DFT results

Ta8Nb3 [C2/m], (110) surface, 8.9 Å film by HSE06 (remark: doubtful: it includes the strain energy of another functional's geometry) → surface formation energy 2.7 J m⁻²
Mg6La2Ge3 [P-62m, No. 189], (10-10)-oriented surface, 7.1 Å thick by TM (remark: doubtful: it includes the strain energy of another functional's geometry) → surface formation energy 1.1 J m⁻²
MgHf2Ni9 [C2/m] by GGA-PBEsol → lattice parameter along the a axis 8.239 angstrom, b lattice parameter 4.757 angstrom, cell length c 8.246 angstrom
Sc2Rh4Pt2B [I4/mmm, No. 139], neutral rhodium antisite on the platinum site, 36-atom simulation cell by r²SCAN → electronic DOS in a window of about ±0.4 eV centered on the Fermi energy 0.635 states/eV per atom